- HfO2(-111) (monoclinic, hydroxylated, 2.3 terminal OH nm⁻² + 2.3 bridging OH nm⁻²), F atom (in F5W; bonded to W, and to Hf of the surface; F-W 2.11 Å, F-surface Hf 2.09 Å) of the adsorbed product of the step O-H* + WF6 → O-WF5* + HF, coverage 0.76 per nm²: PBEsol ΔSCF on r2SCAN+rVV10 geometries (remark: its lab check passed, but had no case like this; the product may have lower forms) F 1s core-level binding energy (CLBE, from the surface's pre-adsorption vacuum level, aligned to one measured peak) 690.26 eV
- Al2O3 (amorphous, 7.2 surface OH per nm²), F atom (in C2F3O2; bonded to C; one of 3 alike) of reacted CF3COOH (split into C2F3O2 (on Al) and H (on O)), coverage 0.90 per nm²: PBEsol ΔSCF on r2SCAN+rVV10 geometries (remark: its lab check passed, but had no case like this; one small patch, and a learned potential made the glass; the surface is metastable, as it has a lower form; other products may be lower) F 1s core-level binding energy (CLBE, from the surface's pre-adsorption vacuum level, aligned to one measured peak) 693.43 eV